First-principles data

r2SCAN+rVV10 gives a surface Hf atom (bonded to 7 O and F; 5.5 Å below the adsorbate-free surface's top heavy atom) beside intact adsorbed AlMe3 on fluorinated (-111) face of monoclinic-phase HfO2 carrying 18.3 fluorine atoms per square nanometer (θ = 0.76 nm⁻²) (remark: the surface is metastable, as it has a lower form; partly dissociated, with a bond stretched by over 18%; at best metastable, as a reacted form is lower; a bond of the surface opens) a min. Hf-O bond distance of 2.05 Å, a longest Hf–O bond of 2.21 Å and a Hf-F bond distance of 2.51 Å.